TASK run on berndtite (SnS2) [P-3m1], substitutional lithium on the tin site, 16.7% Li doping finished: total magnetic moment per cell = 3 Bohr magnetons, largest on-site spin moment = 0.286 Bohr magnetons
r²SCAN+D3(BJ)-ATM run on monoclinic OsRb2F2Br4 [C2/m], substitutional gallium on the osmium site, 1 in every 4 substituted finished: total magnetic moment per cell = 7 Bohr magnetons, largest on-site spin moment = 1.320 Bohr magnetons
r2SCAN run on SrS2O6, substitutional chlorine on the sulfur site in a sheet, 7.14% Cl doping finished: total magnetic moment per cell = 1 Bohr magnetons, largest on-site spin moment = 0.136 Bohr magnetons
AM05 run on trigonal Co2PbF6 [P-31m], neutral interstitial lead, 27 atoms per supercell finished: total magnetic moment per cell = 18 Bohr magnetons, largest on-site spin moment = 2.599 Bohr magnetons